DFT results

Q: What does r2SCAN give for ScVFe4 [F-43m, No. 216]?
A: The plasma frequency is 3.81 eV, the rms Fermi velocity is 3.28 ×10⁵ m/s, the resistivity times mean free path is 12.5 ×10⁻¹⁶ Ω m² and the spin polarisation of current is 28 %.

Task: estimate the r2SCAN+rVV10 result for La6P5 [C2/m, No. 12].
Answer: plasma frequency 2.65 eV, rms Fermi velocity 4.47 ×10⁵ m/s, resistivity times mean free path 32.6 ×10⁻¹⁶ Ω m², lowest plasma frequency 2.42 eV, highest plasma frequency 2.81 eV and resistivity times mean free path along best axis 29.0 ×10⁻¹⁶ Ω m²

Task: estimate the r2SCAN result for NbPtGa [P63/mmc].
Answer: plasma frequency 5.30 eV, rms Fermi velocity 5.48 ×10⁵ m/s, resistivity times mean free path 9.93 ×10⁻¹⁶ Ω m², lowest plasma frequency 3.90 eV, highest plasma frequency 7.34 eV and resistivity times mean free path along best axis 5.58 ×10⁻¹⁶ Ω m²

Q: What does r2SCAN give for Y3Mg7Ir4 [C2/m, No. 12]?
A: The plasma frequency is 3.26 eV, the rms Fermi velocity is 4.36 ×10⁵ m/s, the resistivity times mean free path is 22.0 ×10⁻¹⁶ Ω m², the lowest plasma frequency is 2.79 eV, the highest plasma frequency is 3.52 eV and the resistivity times mean free path along best axis is 18.2 ×10⁻¹⁶ Ω m².

Task: estimate the r2SCAN result for Mg5Ag4Al [P4/mmm, No. 123].
Answer: plasma frequency 7.24 eV, rms Fermi velocity 11.4 ×10⁵ m/s, resistivity times mean free path 11.2 ×10⁻¹⁶ Ω m², lowest plasma frequency 7.04 eV, highest plasma frequency 7.34 eV and resistivity times mean free path along best axis 10.8 ×10⁻¹⁶ Ω m²

Q: What does r2SCAN give for SrZr3N4 [R-3m, No. 166]?
A: The plasma frequency is 4.58 eV, the rms Fermi velocity is 6.87 ×10⁵ m/s, the resistivity times mean free path is 17.0 ×10⁻¹⁶ Ω m², the lowest plasma frequency is 3.94 eV, the highest plasma frequency is 4.87 eV and the resistivity times mean free path along best axis is 14.6 ×10⁻¹⁶ Ω m².

Task: estimate the r2SCAN result for La3Co7Pt2 [R-3m, No. 166].
Answer: plasma frequency 1.53 eV, rms Fermi velocity 2.21 ×10⁵ m/s, resistivity times mean free path 49.2 ×10⁻¹⁶ Ω m², lowest plasma frequency 0.77 eV, highest plasma frequency 1.79 eV and resistivity times mean free path along best axis 36.3 ×10⁻¹⁶ Ω m²

Task: estimate the r2SCAN result for LiYGa4 [P-6m2].
Answer: plasma frequency 1.78 eV, rms Fermi velocity 5.70 ×10⁵ m/s, resistivity times mean free path 94.4 ×10⁻¹⁶ Ω m², lowest plasma frequency 1.64 eV, highest plasma frequency 1.84 eV and resistivity times mean free path along best axis 86.5 ×10⁻¹⁶ Ω m²

Q: What does r2SCAN give for PdZn2 [C2/c, No. 15]?
A: The plasma frequency is 6.53 eV, the rms Fermi velocity is 9.18 ×10⁵ m/s, the resistivity times mean free path is 11.9 ×10⁻¹⁶ Ω m², the lowest plasma frequency is 4.99 eV, the highest plasma frequency is 7.28 eV and the resistivity times mean free path along best axis is 10.2 ×10⁻¹⁶ Ω m².

Q: What does r2SCAN give for BaMg3Rh2 [P6/mmm]?
A: The plasma frequency is 3.52 eV, the rms Fermi velocity is 5.15 ×10⁵ m/s, the resistivity times mean free path is 22.2 ×10⁻¹⁶ Ω m², the lowest plasma frequency is 2.53 eV, the highest plasma frequency is 4.93 eV and the resistivity times mean free path along best axis is 12.5 ×10⁻¹⁶ Ω m².

Q: What does r2SCAN give for RuAl5 [I4/mcm, No. 140]?
A: The plasma frequency is 3.54 eV, the rms Fermi velocity is 4.29 ×10⁵ m/s, the resistivity times mean free path is 17.8 ×10⁻¹⁶ Ω m², the lowest plasma frequency is 3.53 eV, the highest plasma frequency is 3.55 eV and the resistivity times mean free path along best axis is 17.3 ×10⁻¹⁶ Ω m².

Task: estimate the r2SCAN result for Ca5Pd6Ag [Immm, No. 71].
Answer: plasma frequency 4.49 eV, rms Fermi velocity 6.26 ×10⁵ m/s, resistivity times mean free path 16.3 ×10⁻¹⁶ Ω m², lowest plasma frequency 4.27 eV, highest plasma frequency 4.61 eV and resistivity times mean free path along best axis 14.7 ×10⁻¹⁶ Ω m²

Q: What does r2SCAN give for CaCo5Si3 [Cmcm, No. 63]?
A: The plasma frequency is 2.88 eV, the rms Fermi velocity is 3.21 ×10⁵ m/s, the resistivity times mean free path is 20.4 ×10⁻¹⁶ Ω m², the lowest plasma frequency is 2.33 eV, the highest plasma frequency is 3.68 eV and the resistivity times mean free path along best axis is 12.7 ×10⁻¹⁶ Ω m².

Q: What does r2SCAN give for Li4CdAl3 [P-4m2]?
A: The plasma frequency is 5.25 eV, the rms Fermi velocity is 9.56 ×10⁵ m/s, the resistivity times mean free path is 18.3 ×10⁻¹⁶ Ω m², the lowest plasma frequency is 5.09 eV, the highest plasma frequency is 5.32 eV and the resistivity times mean free path along best axis is 17.5 ×10⁻¹⁶ Ω m².

Task: estimate the r2SCAN result for Sc2NiAl4Si2 [I4/mmm, No. 139].
Answer: plasma frequency 3.72 eV, rms Fermi velocity 5.26 ×10⁵ m/s, resistivity times mean free path 19.5 ×10⁻¹⁶ Ω m², lowest plasma frequency 1.91 eV, highest plasma frequency 4.35 eV and resistivity times mean free path along best axis 14.4 ×10⁻¹⁶ Ω m²

Q: What does r2SCAN give for SrCa4Pd [Immm]?
A: The plasma frequency is 2.60 eV, the rms Fermi velocity is 3.63 ×10⁵ m/s, the resistivity times mean free path is 28.5 ×10⁻¹⁶ Ω m², the lowest plasma frequency is 2.42 eV, the highest plasma frequency is 2.73 eV and the resistivity times mean free path along best axis is 24.6 ×10⁻¹⁶ Ω m².